{"compound": "Ga2In5PSb6", "space_group": "R3m", "method": "r2SCAN", "cell volume per atom [Å^3/atom]": 32.0}
{"compound": "NiPt2Ta", "space_group": "I-4m2", "method": "r2SCAN", "aggregate compressional wave velocity V_P [km s⁻¹]": 4.770, "polycrystalline shear wave velocity [km s⁻¹]": 2.407, "Debye temperature (elastic) [K]": 329.4}
{"compound": "GeGa4STe6", "space_group": "P-3m1", "system": "constrained to the GeIn4STe6 lattice", "method": "optB88-vdW", "density of states N(E) averaged over approximately E_F ± 0.4 eV [states/eV per atom]": 0.474}
{"compound": "Sn3Si3C4Ge2", "space_group": "P3m1", "system": "at 1 GPa", "method": "r²SCAN+rVV10", "density of states N(E) averaged over approximately E_F ± 0.4 eV [states/eV per atom]": 0.123}
{"compound": "InSc2S", "space_group": "R3m", "method": "HSE06", "remark": "doubtful: it includes the strain energy of another functional's geometry", "formation energy per atom [eV/atom]": -1.25}
{"compound": "ZnBe4S2Se3", "space_group": "I-4m2", "method": "SevenNet-l3i5 (machine-learned potential)", "remark": "without LO-TO splitting", "maximum zone-center phonon frequency (no LO-TO splitting) [cm-1]": 597}
{"compound": "Mn3Fe2Pt", "space_group": "P3m1", "method": "SCAN", "remark": "not the ground state", "magnetic moment per atom [μB/atom]": 2.93}
{"compound": "AuCs2P", "space_group": "Cmcm", "method": "PBEsol", "cell volume per atom [Å^3/atom]": 33.5}